DFT results

## tetragonal CoGa2 (space group P4/mmm)
r2SCAN meta-GGA results
mean density of states in a window of roughly ±0.4 eV centred on EF: 0.483 states/eV per atom

## triclinic Au18Pd13Pt2 (space group P1), close pair
GGA-PBEsol results
mean density of states in a window of roughly ±0.4 eV centred on EF: 0.794 states/eV per atom
defect pairing energy (negative when pairing is favourable): 0.053 eV

## orthorhombic Ge4Sc3 (space group Cmcm), neutral Sc-site vacancy (7-fold site), 42-atom cell, Sc-rich
PET-OMAD-S (machine-learned potential) results
energy of formation: 3.09 eV

## orthorhombic Ba3F12Mg2Pb (space group Amm2)
HSE06 hybrid DFT results
volume per atom: 14.8 Å^3/atom

## orthorhombic CuPdTa3 (space group Fmm2)
GGA-PBEsol results
remark: doubtful: it relaxed to a cell whose proportions differ from the given one's by over 8%
volume per atom: 15.8 Å^3/atom

## triclinic Sc6Si7W (space group P-1), close pair
HSE06 hybrid DFT results
remark: doubtful: it includes the strain energy of another functional's geometry
defect pairing energy (negative when pairing is favourable): -0.182 eV

## RhNiP (space group P4/nmm), Au substituting for Ni, 1 in 8
mTASK results
mean density of states in a window of roughly ±0.4 eV centred on EF: 0.214 states/eV per atom

## LiReO3 (space group R3c), neutral Li-on-Re antisite, 40-atom cell
OFR2 results
mean density of states in a window of roughly ±0.4 eV centred on EF: 0.356 states/eV per atom

## CsScS2 (space group R3m)
r2SCAN+rVV10+SOC results
computed band gap: 2.03 eV

## rhombohedral Cd5MgS2Se4 (space group R3), substitutional Ga on the Cd site (next to 1 S and 3 Se), 1 in 10
r2SCAN meta-GGA results
ΔE_sub: 1.28 eV

## TaRh2 (space group Cmcm), (001) surface, 5.8 Å film
HISS results
computed band gap: 0.00 eV

## BaMg3 (space group Fm-3m), (110) surface, 5.5 Å film
r2SCAN meta-GGA results
work function: 2.49 eV

## Sc3ZnN2 (space group P63/mmc), Cd substituting for Zn, 1 in 8
HSE06 hybrid DFT results
mean density of states in a window of roughly ±0.4 eV centred on EF: 0.343 states/eV per atom

## tetragonal B2Nb3 (space group P4/mbm), substitutional Br on the B site, 1 in 12
HSE06 hybrid DFT results
mean density of states in a window of roughly ±0.4 eV centred on EF: 0.246 states/eV per atom

## monoclinic Bi3SbSeTe5 (space group Pm)
r2SCAN+D3(BJ) results
average electron effective mass: 0.12 m_e

## cubic Ca3Ni4Si4 (space group I-43m), neutral Si-site vacancy, 33-atom cell
r2SCAN meta-GGA results
mean density of states in a window of roughly ±0.4 eV centred on EF: 0.475 states/eV per atom

## monoclinic AlAs5B2Ga2 (space group Cm), (0 1 0) surface, 3.7 Å film
TM results
ionization potential: 5.48 eV

## wolframite-type MgMoO4, substitutional P on the O site (next to 1 Mg and 2 Mo), 12.5% P
GGA-PBEsol results
net spin magnetic moment per cell: 1 μ_B
highest spin moment of any atom: 0.473 μ_B

## tetragonal CuGa3Ir4La2 (space group P-4m2), neutral native Cu interstitial, 30-atom cell, from the pure elements
PET-MAD-S 1.6 (machine-learned potential) results
energy of formation: 1.10 eV

## Y3ScC2Se2 (space group P3m1), (11-20) surface, 5.5 Å film
GGA-PBEsol results
ionization potential: 3.55 eV

## orthorhombic IrRh4V (space group Cmmm)
HSE06 hybrid DFT results
mean density of states in a window of roughly ±0.4 eV centred on EF: 0.536 states/eV per atom

## orthorhombic LaMgNO (space group Pmc21), neutral O-site vacancy, 32-atom cell
GGA-PBEsol results
computed largest eigenvalue gap in the neighborhood of the Fermi level: 0.617 eV
computed energy gap between occupied and unoccupied states: 0.617 eV

## tetragonal MgZn2Zr (space group P4/mmm), (1 1 0) surface, 4.4 Å film
HSE06 hybrid DFT results
computed band gap: 0.00 eV

## tetragonal IrRhTi4 (space group P4/mmm), (1 1 0) surface, 8.6 Å film
HSE06 hybrid DFT results
computed band gap: 0.00 eV